{"compound": "Na4SO5", "space_group": "I4", "method": "DFT-HSE06", "computed band gap [eV]": 3.7}
{"compound": "Ag2CdGeS3Te", "space_group": "Cm", "method": "DFT-HSE06", "computed band gap [eV]": 1.2}
{"compound": "La2Ni4ZnAl3", "space_group": "P-4m2", "method": "MVS", "computed band gap [eV]": 0.0}
{"compound": "Ti6C5S", "space_group": "C2/m", "method": "optB86b-vdW", "computed band gap [eV]": 0.0}
{"compound": "SnBr2", "space_group": "P-3m1", "observed": "SnBr2 (Pnma): band gap 3.4 eV", "method": "GW (G0W0@r2SCAN)", "computed band gap [eV]": 3.0}
{"compound": "Hf4PdPtNi2Si4", "space_group": "Pm", "method": "PBEsol+DMFT", "computed band gap [eV]": 0.6}
{"compound": "Cs2NiTeO6", "space_group": "P-3m1", "system": "4 GPa", "method": "DFT-HSE06", "computed band gap [eV]": 3.1}
{"compound": "C12H8Br2AuN4", "space_group": "P-1", "method": "N12", "remark": "doubtful: a missing or small moment may come from starting with too little spin, or none", "computed band gap [eV]": 0.0}